Compound & System & Theory & Remark & Zr 3d CLS vs. the same atom with the defect absent [eV] \\
\hline
amorphous ZrO2 on amorphous Al2O3 & Zr atom (bonded to 7 O at 2.21 to 2.67 Å and 1 Zr at 3.68 Å; 2.0 Å from the defect's centre; 2.4 Å into the amorphous ZrO2 from the interface) at an O vacancy (charge -2; 4.2 Å into the amorphous ZrO2 from the interface) in a stack & HSE06 ΔSCF & atoms' shifts narrowly missed their lab check; one small model of the interface & -2.78 \\